Computed values

Compound & System & Theory & Transition-state interatomic distance of the Se–Ge bond made in the reaction [angstrom] & Transition-state interatomic distance of the H–Ge bond made in the reaction [angstrom] & TS bond length of the Se–H bond that is cleaved [angstrom] & Lower bound on the imaginary frequency of the transition state [cm^-1] \\
\hline
unpassivated, adsorbate-free Ge(001) surface, 2×1 & reaction H2Se(g) → SeH* + H* (dissociative adsorption) at the two atoms of one dimer (bare Ge and bare Ge), 2.56 nm² supercell & r2SCAN+rVV10 & 2.58 & 2.02 & 1.66 & 344 \\